compound, case, theory, remark, result
pristine RuAl(110), "C atom (bonded to 3 H and C; one of 2 alike) of intact adsorbed iPrOH, coverage 1.00 per nm²", r2SCAN ΔSCF on r2SCAN+rVV10 geometries, "its lab check passed, but had no case like this", binding energy E_b of the carbon 1s level with respect to the Fermi energy after calibration to one experimental line 284.79 eV
surface-hydroxylated (0001) α-Al2O3 (areal density of bridging OH = 15.3 nm⁻²), "C atom (in C7H9Ru; bonded to H, 2 C and Ru; one of 4 alike) of the adsorbed product of the step O-H* + Ru(EtCp)2 → O-Ru(EtCp)* + EtCpH, coverage 0.73 per nm²", r2SCAN ΔSCF on r2SCAN+rVV10 geometries, "its lab check passed, but had no case like this; the product may have lower forms", "C 1s core ionization energy (relative to the vacuum level of the surface with no adsorbate, calibrated using one experimental peak) 288.44 eV"